Computed values

MgSiAs₂ [Pna2₁, No. 33]
functional: LAK
net magnetization: 0.00 μ_B/atom

CsSc₂Si₂Te₂(011̄2) surface [P3̄m1, No. 164]
functional: r²SCAN
surface energy σ: 0.30 J m⁻²

TlAgMgCdSe₄(101) surface [I4̄, No. 82]
functional: r²SCAN
surface energy σ: 0.43 J m⁻²

andalusite (Al₂SiO₅)
functional: r²SCAN
B_0: 159 GPa
experimental value: bulk modulus 159 GPa (andalusite)

Nb₃Cu(104) surface [P4/nmm, No. 129]
functional: r²SCAN
vacuum work function: 4.44 eV

LaSb3S6 [P21/m]
functional: r2SCAN+rVV10
G: 18 GPa
modulus of elasticity: 46 GPa

MnIrBi₄(102) surface [P2₁2₁2, No. 18]
functional: r2SCAN+rVV10
vacuum work function: 4.30 eV

Ga₇MoSi₈O₂₈ [P1, No. 1]
functional: HSE
computed band gap E_g: 3.17 eV

CdAl₂GeAs₄ [I4̄, No. 82]
functional: HSE06 with spin-orbit coupling
computed band gap E_g: 1.01 eV

Ag₂GaO₃(301̄) surface [C2/m, No. 12]
functional: r²SCAN
surface energy σ: 0.66 J m⁻²

Sr₆MgFe₂WO₁₄ [C2, No. 5]
functional: r2SCAN+U
enthalpy of formation: -2.70 eV/atom

Sr10(AsO4)6(O2) [P-6]
functional: r2SCAN+rVV10
density ρ: 4.51 g/cm3
ΔE vs. competing phases: 20 meV atom⁻¹
cohesive energy E_c: 5.20 eV/atom

Cd₂SiSeF₆ [I4̄2d, No. 122]
functional: r²SCAN
mean atomic volume: 15.3 Å3/atom

CsIn₂GaTh₃Te₃ [Cm, No. 8]
functional: r2SCAN+rVV10
B_0: 37 GPa

TiSiAs [P4/nmm], (001) surface, slab: large
functional: BEEF-vdW, on RPBE's structures
E_ads of CO (BEEF-vdW): -0.48 eV

BeGa₂O₄ [Pnma, No. 62]
functional: HSE
computed smallest direct gap: 5.46 eV

Na₂Zn₇Sn₂As₈ [P4̄m2, No. 115]
functional: HSE
computed band gap E_g: 0.47 eV

GdLuSiO₅ [P2₁/c, No. 14]
functional: r²SCAN
mean atomic volume: 12.5 Å3/atom

Ca₂Mg₂Zn₄As₂Te₃Se₂ [R3m, No. 160]
functional: r2SCAN+rVV10
enthalpy of formation: -0.95 eV/atom

Cd2ZnO3 [Imm2]
functional: HSE
computed smallest direct gap: 1.27 eV
computed energy gap including spin-orbit interaction: 1.27 eV
density ρ: 6.37 g/cm3
ΔE vs. competing phases: 40 meV atom⁻¹

chalcopyrite CuAlTe₂, Ni dopant on a Cu site
functional: the study of a defect (r2SCAN+rVV10, against HSE06's band edges)
E_form (mid-gap Fermi level, growth conditions favoring the defect): 0.76 eV

La₈Pd₉Se₁₂(101) surface [I4̄2d, No. 122]
functional: r²SCAN
remark: may be polar
surface energy σ: 0.68 J m⁻²

Cd4BeS5 [I-4]
functional: HSE
mean atomic volume: 22.7 Å3/atom

ScNi₂Si₃ [I4/mmm, No. 139]
functional: r²SCAN
density ρ: 4.39 g/cm3
ΔE vs. competing phases: 296 meV atom⁻¹
cohesive energy E_c: 4.94 eV/atom
electronic density of states at the Fermi level N(E_F): 0.61 per eV per atom

BaLa2SiO3N2 [P4/mbm]
functional: r2SCAN+rVV10
density ρ: 6.45 g/cm3
ΔE vs. competing phases: 62 meV atom⁻¹
cohesive energy E_c: 6.38 eV/atom

CuNbO₃ [R3c, No. 161]
functional: r2SCAN+U
remark: with most of the surface rearranged
flatness of the equilibrium crystal habit: 1

HfPd [Pm-3m], (211) surface
functional: r²SCAN
surface energy σ: 1.68 J m⁻²

KBa14GdSc16O40 [Pm]
functional: r²SCAN
B_0: 107 GPa

ZnBeTe₂ [R3m, No. 160]
functional: r²SCAN
enthalpy of formation: -0.49 eV/atom

ordered Ba₀.₂₅Sr₀.₇₅Te₀.₅Se₀.₅ [R3m, No. 160], Rb dopant on a Sr site
functional: the study of a defect (r2SCAN, against HSE06's band edges, with one trapped carrier's self-interaction removed)
E_form (mid-gap Fermi level, growth conditions favoring the defect): 0.33 eV

MnFe₃N₄ [P4̄m2, No. 115]
functional: r²SCAN
largest site-resolved magnetic moment: 3.17 Bohr magnetons
magnetization: 0.12 T
magnitude of the spin polarization at the Fermi level: 59 %
min(E_non-FM) − E_FM: -238.4 meV per magnetic atom

ordered Sn₀.₁₂₅Si₀.₈₇₅ [P6₃mc, No. 186]
functional: HSE
computed smallest direct gap: 0.54 eV
computed energy gap including spin-orbit interaction: 0.49 eV